Ga4SeS3 (P3m1), neutral Ga vacancy (site 3 of 4), 32-atom cell by PBE+D3(BJ) -> mean outward shift of the defect site's first shell of neighbours 0.022 Å, largest shift of a host atom 0.882 Å
Ru3Ga(0001) (P63/mmc), 6.5 Å thick film by LDA (VWN) (remark: doubtful: it includes the strain energy of another functional's geometry) -> surface energy 2.08 J/m²